Computed values

crystal; symmetry; case; functional; remark; result; observed
HfSe2; P-3m1; with -0.5% equibiaxial strain applied parallel to (0001); PBE+D3(BJ); -; "lattice parameter a 3.697 Å; cell length c 6.093 Å"; unstrained HfSe2 (hexagonal, P-3m1): a = 3.75 Å
TaWGe2Si2; Amm2; -; DFT-PBEsol; -; atomic volume 14.7 Å³ per atom; -
NbMn2Al; Fm-3m; -; DFT-PBEsol; -; "DOS within ~0.4 eV of EF 0.766 states/eV per atom; near-EF spin polarization -74.55 %; maximum site-projected spin moment 1.212 μB"; -
R8 Si; R-3; (10-11) surface, 5.8 Å film, hydrogen-capped; DFT-PBE; -; "nucleus-to-nucleus film thickness excluding hydrogen atoms 4.758 Å; minimum interatomic distance excluding H atoms 2.326 Å"; -
2H-WTe2; -; 2D slab, 4-layer slab; SCAN; -; VBM depth below vacuum 4.70 eV; -
SiO2; I-4; (110) surface, 12.5 Å film; SevenNet-l3i5 (machine-learned potential); -; surface energy σ 1.60 J/m²; SiO2 (amorphous): mean surface energy = 0.27 J/m² (surface enthalpy)
Pt6GeSi2; P-6; -; SCAN; doubtful: it includes the strain energy of another functional's geometry; formation energy from the elements -0.63 eV atom⁻¹; -
GaY2N3; P3m1; substitutional S impurity at the N site (next to 4 Y), on 1 of 12 sublattice sites; DFT-PBEsol; -; "lattice parameter a 3.598 Å; cell length c 8.710 Å; average bond length at the dopant site (4 nearest neighbors) 2.664 Å; ΔV_atom/V_atom 3.586 %"; -
beta-tin-type InSb; I-4m2; (100) surface, 8.7 Å film; DFT-PBEsol; -; "mean nearest-neighbour distance 2.975 Å; vertical distance between the film's topmost and bottommost nuclei 5.916 Å; minimum atomic pair distance r_min 2.951 Å"; -
Ga2AlAs2Sb; Imm2; (100) face, 4.2 Å thick; DFT-PBE; -; surface energy σ 0.45 J/m²; -
CdMnSe2; R3m; (11-20) face, 4.3 Å thick; DFT-PBEsol; -; total magnetic moment per atom 1.25 μ_B/atom; -
layered α-LiAlO2; -; neutral O-site vacancy, -0.75% biaxial strain in the (0001) plane (cubic {111}), 28-atom supercell, referenced to the pure elements; r2SCAN+D4; doubtful: it includes the strain energy of another functional's geometry; formation energy E_f 7.58 eV; -
Ta2Si3C5; R3m; -; PET-OMAD-S (machine-learned potential); -; K0 205 GPa; -
TiRuSi; Pnma; -; DFT-PBE; -; formation energy from the elements -0.79 eV atom⁻¹; -
SrAlGe; P-6m2; (11-20) face, 10.8 Å thick; DFT (r2SCAN); -; WF 3.79 eV; -
ZrTa2C3; Immm; neutral Zr-site vacancy, 30-atom supercell, referenced to the pure elements; DFT (r2SCAN); -; formation energy E_f 5.29 eV; -
Ge5Si; I-4m2; (100) face, 8.1-Å-thick slab passivated with hydrogen; DFT (LDA); -; VBM depth below vacuum 4.63 eV; -
ZrO2; -; (100) slab, film thickness ~10 Å; DFT-PBEsol; -; computed direct band gap 3.546 eV; -
body-centered tetragonal Sn; I4/mmm; (101) face, 11.0 Å thick; rSCAN; doubtful: it includes the strain energy of another functional's geometry; surface energy σ 0.31 J/m²; Sn (I41/amd): mean surface energy = 0.69 J/m²
GeSi2C2Sn; P3m1; substitutional Sb impurity at the Ge site, on 1 of 9 sublattice sites; MACE-MPA-0 (machine-learned potential); -; substitutional energy 0.59 eV; -
Co3Pd2; -; (001) slab, film thickness ~8 Å, {210}-oriented with respect to the parent cubic axes, Ag in place of the outermost Pd; LDA (VWN); -; total magnetic moment per atom 1.11 μ_B/atom; -
Al2SeS; R3m; 2D slab, 3-layer slab; HSE03; -; computed Eg 2.06 eV; -
WSSe; -; neutral W-site vacancy in a sheet, simulation box of 36 atoms; DFT-PBE; -; "thickness between the outermost atoms 3.292 Å; average outward breathing displacement of the defect's nearest neighbours 0.032 Å; maximum host-atom displacement 0.117 Å"; -
TiWGe2Si2; F222; (110) face, 8.2 Å thick; r2SCAN+D3(BJ)-ATM; -; surface energy σ 2.20 J/m²; -